When In3AlAs4 (Pm) is calculated with DFT (PBEsol), the mean distance from In to its 4 nearest neighbours is 2.624 Å. When a two-dimensional crystal of Nb2STeSe2 is calculated with WC, the density of states within about 0.4 eV of the Fermi level is 0.677 states/eV per atom.